First-principles data

C4H14Ga2N2Se5 [C2/c] / r2SCAN+SOC / valence-band spin splitting Δv: 0.00 meV / linear spin-splitting coefficient for holes: 0.00 eV Å / spin-splitting energy ΔE (CB): 0.00 meV / spin-splitting parameter α of the conduction band: 0.00 eV Å
triclinic C6H12N2O7Te [P-1] / r2SCAN+SOC / valence-band spin splitting Δv: 0.00 meV / linear spin-splitting coefficient for holes: 0.00 eV Å / spin-splitting energy ΔE (CB): 0.00 meV / spin-splitting parameter α of the conduction band: 0.00 eV Å
C8H8ClNO2 [P21] / r2SCAN+SOC / valence-band spin splitting Δv: 0.00 meV / spin-splitting energy ΔE (CB): 0.00 meV
trigonal InTe2Y [P3m1] / r2SCAN+SOC / valence-band spin splitting Δv: 160 meV / linear spin-splitting coefficient for holes: 1.0 eV Å / spin-splitting energy ΔE (CB): 7 meV / spin-splitting parameter α of the conduction band: 0.12 eV Å
LiBeBO3 [P-1] / r2SCAN+SOC / valence-band spin splitting Δv: 0.00 meV / linear spin-splitting coefficient for holes: 0.00 eV Å / spin-splitting energy ΔE (CB): 0.00 meV / spin-splitting parameter α of the conduction band: 0.00 eV Å
C6H4Cl2N2O2 [P21/c] / r2SCAN+SOC / valence-band spin splitting Δv: 0.00 meV / linear spin-splitting coefficient for holes: 0.00 eV Å / spin-splitting energy ΔE (CB): 0.00 meV / spin-splitting parameter α of the conduction band: 0.00 eV Å
orthorhombic Br9Nb2S4Tl5 [Immm] / r2SCAN+SOC / valence-band spin splitting Δv: 0.00 meV / linear spin-splitting coefficient for holes: 0.00 eV Å / spin-splitting energy ΔE (CB): 0.00 meV / spin-splitting parameter α of the conduction band: 0.00 eV Å
CsLa3CCl6 [C2/m] / r2SCAN+SOC / valence-band spin splitting Δv: 0.00 meV / linear spin-splitting coefficient for holes: 0.00 eV Å / spin-splitting energy ΔE (CB): 0.00 meV / spin-splitting parameter α of the conduction band: 0.00 eV Å
trigonal CsS6TaU [P312] / r2SCAN+SOC / valence-band spin splitting Δv: 55 meV / linear spin-splitting coefficient for holes: 0.35 eV Å / spin-splitting energy ΔE (CB): 14 meV / spin-splitting parameter α of the conduction band: 0.06 eV Å
tetragonal Ge2O8PaY [I-4m2] / r2SCAN+SOC / valence-band spin splitting Δv: 0.00 meV / spin-splitting energy ΔE (CB): 42 meV
WMo3Se4S4 [P-6m2] / r2SCAN+SOC / valence-band spin splitting Δv: 440 meV / spin-splitting energy ΔE (CB): 3 meV
monoclinic Ag7NbS6 [Pc] / r2SCAN+SOC / valence-band spin splitting Δv: 6 meV / linear spin-splitting coefficient for holes: 0.12 eV Å / spin-splitting energy ΔE (CB): 0.00 meV
Ga(NO2)(NO3)4 [C2] / r2SCAN+SOC / valence-band spin splitting Δv: 1 meV / spin-splitting energy ΔE (CB): 0.00 meV
orthorhombic CsGeNO [Pca21] / r2SCAN+SOC / valence-band spin splitting Δv: 2 meV / spin-splitting energy ΔE (CB): 0.00 meV
orthorhombic Cl5Li2Y [Cmcm] / r2SCAN+SOC / valence-band spin splitting Δv: 0.00 meV / linear spin-splitting coefficient for holes: 0.00 eV Å / spin-splitting energy ΔE (CB): 0.00 meV / spin-splitting parameter α of the conduction band: 0.00 eV Å
orthorhombic Ca5Si2Te2 [Cmce] / r2SCAN+SOC / valence-band spin splitting Δv: 0.00 meV / linear spin-splitting coefficient for holes: 0.00 eV Å / spin-splitting energy ΔE (CB): 0.00 meV / spin-splitting parameter α of the conduction band: 0.00 eV Å